Simulation summary

## Ba2YCu3O8 (P4/mmm), -3% equibiaxial strain in (001)
SevenNet-l3i5 (machine-learned potential) results
volume: 12.4 Å³ per atom

## Ti4CN3 (Cmmm)
GFN1-xTB (tight binding) results
volume: 9.4 Å³ per atom